DFT results

DFT-HSE06 gives O-site F in amorphous Ga-Zn mixed oxide ([Ga]:[Zn] = 1:2) (at an O site originally bonded to Ga at 1.86 Å, Ga at 1.88 Å, Zn at 1.96 Å) (remark: a learned potential made the glass; not checked against measurements; one site in one model) a Fermi level, counted upwards from the conduction band minimum, at which the ion takes two electrons and parts into a neutral O vacancy and a distant ion (charge +1) of 0.17 eV.

DFT-r2SCAN gives O-site Cl in amorphous In-Zn mixed oxide ([In]:[Zn] = 1:2) (at an O site originally bonded to Zn at 2.02 Å, Zn at 2.04 Å, In at 2.09 Å, In at 2.16 Å) (remark: a learned potential made the glass; not checked against measurements; one site in one model) a Fermi level, counted upwards from the conduction band minimum, at which the ion takes two electrons and parts into a neutral O vacancy and a distant ion (charge +1) of 0.59 eV.

HISS predicts that O-site F in amorphous Ga-Zn mixed oxide ([Ga]:[Zn] = 5:1) (at an O site originally bonded to Ga at 1.84 Å, Ga at 1.88 Å, Ga at 1.90 Å) (remark: a learned potential made the glass; not checked against measurements; one site in one model) has a Fermi level, counted upwards from the conduction band minimum, at which the ion takes two electrons and parts into a neutral O vacancy and a distant ion (charge +1) of -0.11 eV.

HISS predicts that Cl occupying the oxygen site in a-Ga2O3 (at an O site originally bonded to Ga at 1.79 Å, Ga at 1.86 Å, Ga at 1.98 Å) (remark: a learned potential made the glass; not checked against measurements; one site in one model) has a Fermi level, counted upwards from the conduction band minimum, at which the ion takes two electrons and parts into a neutral O vacancy and a distant ion (charge +1) of -0.59 eV.

HSE06 (relaxed in HSE06) gives chlorine substituting for oxygen in amorphous indium gallium zinc oxide (In:Ga:Zn = 1:1:2) (at an O site originally bonded to Zn at 1.94 Å, Zn at 2.00 Å, In at 2.12 Å, Ga at 2.14 Å) (remark: a learned potential made the glass; not checked against measurements; one site in one model; includes a lasting rearrangement of the glass) a Fermi level, counted upwards from the conduction band minimum, at which the ion takes two electrons and parts into a neutral O vacancy and a distant ion (charge +1) of 0.31 eV.

HISS gives substitutional Cl at the O site in low-density amorphous InGaZnO4 (ρ = 4.75 g/cm³) (mean over sites) (remark: a learned potential made the glass; not checked against measurements; the sites that gave a value needn't be typical) a Fermi level, counted upwards from the conduction band minimum, at which the ion takes two electrons and parts into a neutral O vacancy and a distant ion (charge +1) of -0.22 eV.

DD-PBE0 predicts that O-site F in amorphous Ga-Zn mixed oxide ([Ga]:[Zn] = 1:1) (at an O site originally bonded to Ga at 1.79 Å, Zn at 1.90 Å, Zn at 1.95 Å) (remark: a learned potential made the glass; not checked against measurements; one site in one model) has a Fermi level, counted upwards from the conduction band minimum, at which the ion takes two electrons and parts into a neutral O vacancy and a distant ion (charge +1) of -0.65 eV.

DD-PBE0 gives O-site F in amorphous In-Ga mixed oxide ([In]:[Ga] = 1:2) (at an O site originally bonded to Ga at 1.79 Å, Ga at 1.83 Å) (remark: a learned potential made the glass; not checked against measurements; one site in one model; a lower form exists) a Fermi level, counted upwards from the conduction band minimum, at which the ion takes two electrons and parts into a neutral O vacancy and a distant ion (charge +1) of -0.58 eV.

DFT-r2SCAN predicts that O-site F in amorphous In-Ga mixed oxide ([In]:[Ga] = 2:1) (at an O site originally bonded to Ga at 1.92 Å, Ga at 1.93 Å, In at 2.12 Å, In at 2.17 Å) (remark: a learned potential made the glass; not checked against measurements; one site in one model) has a Fermi level, counted upwards from the conduction band minimum, at which the ion takes two electrons and parts into a neutral O vacancy and a distant ion (charge +1) of 1.03 eV.

HISS predicts that F on O's site in amorphous In-Ga-Zn oxide (In:Ga:Zn = 2:1:1) (at an O site originally bonded to In at 2.02 Å, In at 2.06 Å, In at 2.12 Å) (remark: a learned potential made the glass; not checked against measurements; one site in one model) has a Fermi level, counted upwards from the conduction band minimum, at which the ion takes two electrons and parts into a neutral O vacancy and a distant ion (charge +1) of 0.32 eV.

HSE06 (relaxed in HSE06) predicts that chlorine substituting for oxygen in amorphous indium gallium zinc oxide (In:Ga:Zn = 10:1:1) (at an O site originally bonded to In at 2.15 Å, In at 2.15 Å, In at 2.21 Å, In at 2.21 Å) (remark: a learned potential made the glass; not checked against measurements; one site in one model) has a Fermi level, counted upwards from the conduction band minimum, at which the ion takes two electrons and parts into a neutral O vacancy and a distant ion (charge +1) of -0.12 eV.